Crystal  Symmetry  Functional  Theoretical band gap [eV]
BaIr₂P₂  I4/mmm  r²SCAN+rVV10  0.00